The (1 1 0) surface plane of Ti2NbIn (Fm-3m, cubic) (4.6 Å film) was studied in r2SCAN meta-GGA, where its mean nearest-neighbour distance equals 2.687 Å, its film thickness t from the outermost nuclear positions equals 3.291 Å and its minimum atomic pair distance r_min equals 2.605 Å.
Within HSE06 hybrid DFT, a S dopant on an O site in CaB2SiO6 (R-3, rhombohedral) (16.7% S) is found to have a calculated largest gap near EF of 5.326 eV and a calculated energy separation between the highest filled and lowest empty states of 5.326 eV.